Computed values

compound  case  functional  remark  theoretical bandgap (of a single domain, on the supercell's k-mesh) [eV]  theoretical bandgap (with the walls, on the supercell's k-mesh) [eV]  valence-band offset relative to a single domain [eV]  conduction band edge relative to a single domain's [eV]
the 180° domain wall on (31-40) in wurtzite AlN  an IDB* with a kink every 3½ cells, whose step moves those kinks, at +4% biaxial strain across the polar axis  HSE06 on r²SCAN+rVV10 geometries  not checked against measurements; small changes of the gap are unreliable  4.79  4.70  0.07  -0.03